DFT results

RPBE on rescaled r²SCAN geometries gives cleavage fracture on a (111) plane decorated with Ge_Si substitutional defects in cobalt disilicide (space group Fm-3m) (fluorite-type structure, 2.05 Ge per nm² (1 per 4 primitive surface cells), charge-neutral cell, cleaved between atomic planes 1.53 Å apart, Si-terminated on both sides) (remark: not checked against measurements) a change in relaxed ideal work of fracture per Ge atom (energy at the new surface minus that in the bulk, negative if embrittling) of -0.73 eV, a relative change in relaxed work of separation with respect to the pure crystal of -8.8 % and a Griffith work of fracture after relaxation (both fracture surfaces together) of 2.39 J/m2.